Calculated properties

clean MgO(100) slab, O atom (bonded to H and C, and to Mg of the surface; donating an H bond to O) of intact adsorbed hexafluoroacetylacetone (enol), adsorbate coverage of 0.71 per nm² by r²SCAN on r²SCAN+rVV10 geometries (remark: at best metastable, as a reacted form is lower; a bond of the surface opens) → O Bader charge (ground state) -1.27 e, Bader charge on O in the core-hole state, including the charge of the hole -0.73 e, change in adsorbate Bader electron population from the ground state to the core-hole state (overestimates electron transfer) 0.21
ZrO2 (polar orthorhombic, No. 29) doped with Ca and W on 6.25% and 6.25% of the cation sites respectively, σ = 0, Zr28Ca2W2O64 SQS (one configuration), homogeneous P reversal through P4_2/nmc by LDA (remark: not checked against measurements) → polarisation switching barrier 24.2 meV per formula unit, energy of the polarization-reversed state with respect to the starting state, for a fixed dopant arrangement -7.9 meV per formula unit, P_s = ΔP/2 along the c axis 55.6 μC/cm²
gaseous Ga(CF3), name: (trifluoromethyl)gallium by binary-encounter-Bethe (BEB) theory on G0W0 levels//ωB97X-D3(BJ) (remark: not checked against measurements) → σ_ion (total, electron impact, 10 eV) 0.0997 Å², σ_ion (total, electron impact, 12 eV) 0.361 Å², σ_ion (total, electron impact, 15 eV) 0.800 Å², σ_ion (total, electron impact, 20 eV) 2.10 Å², σ_ion (total, electron impact, 30 eV) 4.52 Å², σ_ion (total, electron impact, 50 eV) 7.09 Å²
amorphous multicomponent oxide with In, Ga and Zn cations in a mole ratio of 2:1:2, O atom (bonded to 2 Ga and 2 Zn; 3.08 Å from the defect) at an O vacancy (charge +2; the missing O was bonded to 2 In and 1 Zn; nearest metals In at 2.2 Å, In at 2.3 Å, Zn at 2.5 Å, Zn at 2.9 Å and Ga at 3.5 Å) by r2SCAN (remark: such values missed their lab check; a learned potential made the glass) → nuclear quadrupole coupling constant C_Q of ¹⁷O -3.20 MHz, EFG tensor asymmetry 0.25
one adsorbed Bi atom on an Ru(0001) substrate by PBEsol (remark: the same calculation in r2SCAN+rVV10 missed its lab check on metal adatoms) → energy change on adsorbing an isolated atom on the surface (negative if bound) -4.575 eV
2H-MoSe2 (P6_3/mmc, #194), Rh-for-Mo substitution (Rh_Mo) by HSE06 (remark: a charge may not be stable; a further charge may be stable) → lowest value of q among the stable charge states -1 e
C interstitial near the Al2O3/4H-SiC(0001) interface, 2.8 Å into the amorphous Al2O3 from interface 1, the Si face, (0001), of 4H-SiC against Al2O3, bonded to 1 Al + 2 O at charge +2, bonded to 2 Al + 1 H + 1 O at charge -2, Fermi level at the VBM of 4H-SiC, against graphite by r2SCAN (remark: one site in one model; not checked against measurements) → formation energy (q = +1) 3.56 eV
bare α-Al2O3(0001), surface Al atom (bonded to 3 O, and to Cl of the adsorbate; 0.4 Å above the adsorbate-free surface's top heavy atom) beside the adsorbed product of the step BCl3 → BCl2* + Cl*, coverage 0.73 per nm² by HSE06 ΔSCF on r²SCAN+rVV10 geometries (remark: its lab check passed, but had no case like this; the product may have lower forms) → XPS chemical shift of Al 2p3/2 from the substrate component 1.39 eV